First-principles data

At the r2SCAN+D3(BJ) level, a sheet of TaSn3S4Se4 (space group Pm) (1 layer) shows a mean distance to the closest neighbouring atom of 2.544 angstrom, a thickness excluding van der Waals radii of 3.208 angstrom, a lattice parameter a of 6.480 angstrom and a b-axis length of 7.486 angstrom.
At the HSE03 level, a potassium-for-cesium substitution (KCs) in CsNdHgSe3 (space group #63) (1 in 6) shows a net spin magnetic moment per cell of 18 μB and a highest spin magnetic moment among all atomic sites of 3.032 μB.
According to DFT (PBEsol), a hafnium-for-indium substitution (HfIn) in 3R-AgInO2 (1 in 7) has an energy of substitution of -4.56 eV.
At the BEEF-vdW level, a nitrogen-for-sulfur substitution (NS) in Zr2PS2 (space group #166) (1 in 14) (remark: doubtful: it includes the strain energy of another functional's geometry) shows an energy of substitution of 0.84 eV.
At the DFT (PBEsol) level, the (010) surface of K2N2Cl (space group C2/m) (10.5 Å film) shows a γ_surf of 0.24 J/m².
According to HISS, an ultrathin sheet of HfTiS4 (space group #12) (1 layer) has a theoretical E_g of 1.64 eV.
At the r2SCAN meta-GGA level, a (100) slab of InAlSb2 (space group #115) (6.7 Å film) shows an electron affinity of 4.61 eV.
At the DFT (PBEsol) level, a (110) slab of MoMnFeGa (space group #216) (6.1 Å film) shows a γ_surf of 2.51 J/m².
According to DFT (PBEsol), Cs substituting for Ba (site 2 of 2) in Ba4CoTaO8 (space group Cmmm) (1 in 12) has a net spin magnetic moment per cell of 4.997 μB and a highest spin magnetic moment among all atomic sites of 1.814 μB.
At the SOGGA level, PbCd2HgSe4 (space group #121) shows a bulk modulus of 47 GPa.
At the MS-PBEl level, Sr2Au (space group #58) shows a DOS within ~0.2 eV of E_F of 0.594 states/eV per atom.
According to HSE06 hybrid DFT, a neutral Zn vacancy in a sheet of ZnBr2 (36-atom cell) has an E_vac − E_VBM of 7.27 eV.
At the r2SCAN+SOC level, a neutral zinc-on-aluminum antisite defect (ZnAl) (6-fold site) in Y3Zn2Al7 (space group #166) (48-atom cell) shows a DOS within ~0.4 eV of E_F of 0.310 states/eV per atom.
According to rev-vdW-DF2, a hafnium-for-titanium substitution (HfTi) in TiCo2Al2 (space group #139) (1 in 5) has a DOS within ~0.4 eV of E_F of 0.976 states/eV per atom, a spin polarisation near the Fermi level of -31.99 %, a net spin magnetic moment per cell of 12.19 μB and a highest spin magnetic moment among all atomic sites of 1.245 μB.
At the PET-OMAD-S (machine-learned potential) level, Y substituting for La in LaCuO3 (space group R-3c) (1 in 8) shows an energy of substitution of -2.52 eV.
At the DFT (PBEsol) level, Pb4Cd3TeS2Se4 (space group #8) shows a V/N of 26.3 Å^3/atom.
At the DFT (PBEsol) level, neutral hydrogen in an interstitial position (H_i) in Rh2Ga2Ge (space group #164) (30-atom cell) shows a DOS within ~0.4 eV of E_F of 0.460 states/eV per atom.
At the HSE06 hybrid DFT level, a (10-10) slab of HfCoAl (space group #189) (17.7 Å film) shows a DOS within ~0.2 eV of E_F of 0.573 states/eV per atom.
At the HISS level, a neutral tellurium-on-selenium antisite defect (TeSe) in Rb3NbSe3Te (space group #160) (32-atom cell) shows a theoretical max. energy gap near E_F of 2.690 eV and a theoretical gap between the highest occupied and lowest unoccupied levels of 2.690 eV.
According to PBE0-1/3, a neutral W vacancy in Ca2CoWO6 (space group P21/c) (40-atom cell) has a theoretical max. energy gap near E_F of 3.083 eV, a theoretical gap between the highest occupied and lowest unoccupied levels of 3.083 eV, a net spin magnetic moment per cell of 14 μB and a highest spin magnetic moment among all atomic sites of 3.090 μB.
According to HISS, a (11-20) slab of InMnGaF6 (space group #149) (8.1 Å film) has a theoretical E_g of 5.14 eV.
According to DFT (PBEsol), scotlandite (PbSO3) has an E_f of -1.38 eV per atom. In the lab, PbSO3 (phase not stated) shows a formation enthalpy of -669.9 kJ/mol (298 K).
According to r2SCAN+SOC, a (110) slab of MoPt2 (space group #71) (13.5 Å film) has a DOS within ~0.2 eV of E_F of 0.693 states/eV per atom.
According to DFT (PBEsol), BaLa3Ag4 (space group P4/mmm) has a DOS within ~0.4 eV of E_F of 0.992 states/eV per atom.